Simulation summary

According to PBEsol on HSE06 geometries, Mg on In's site next to Sn on In's site in bixbyite In2O3 [Ia-3] (charge +1, spin 1/2, on the In site with 6 O at a mean 2.18 Å and the In site with 6 O at a mean 2.19 Å, about C1 symmetry, nucleus: In with 5 O at 2.09 to 2.19 Å, 2.6 Å from the atom with the most spin) has a quadrupolar coupling constant C_Q of ¹¹⁵In of -115 MHz and a net unpaired spin inside the atomic Voronoi polyhedron of 0.000 electrons.